Computed values

ordered Si₀.₅Ge₀.₅ (001) surface (space group C2/m, No. 12), 13.4 Å film, hydrogen-capped by r2SCAN meta-GGA → electron affinity (EA) 3.68 eV
ordered AlP₀.₅As₀.₅ (11-20) surface (space group R3m, No. 160), 17.7 Å film by HSE06 hybrid DFT → electron affinity (EA) 4.28 eV